Calculated properties

## FeB-type YNi (Pnma)
WC results
calculated band gap E_g: 0.00 eV

## half-Heusler YNiSb
SevenNet-l3i5+D3(BJ) (machine-learned potential) results
bulk elastic modulus: 109 GPa

## Li2ZrMoO4 (P-6m2), +1.5% biaxial strain in the (0001) plane
GGA-PBEsol results
cell volume per atom: 10.0 Å3/atom

## rhombohedral BiAlO3
MACE-MPA-0+D3(BJ) (machine-learned potential) results
E_f: -2.34 eV/atom

## wurtzite InN (P6_3mc), +1.5% biaxial strain in the (0001) plane, other dimensions held
PBE+D3 results
lowest q = 0 optical phonon frequency ν_opt (minus sign if imaginary): 84.33 cm⁻¹

## RuFe3Pb4 (R3)
GGA-PBEsol results
E_f: 0.51 eV/atom

## cubic RuSe2
DFT-LDA results
Hill-averaged shear modulus G_H: 101.0 GPa
polycrystalline Young's modulus (Hill): 250.2 GPa
C11: 338.6 GPa
C12: 69.60 GPa
C44: 83.32 GPa
Voigt-Reuss-Hill Poisson ratio ν_VRH: 0.238

## InAlN2 (P3m1), on the lattice of ScAlN2
GGA-PBEsol results
directional harmonic mean hole mass ⟨1/m_h*⟩⁻¹: 0.627 mₑ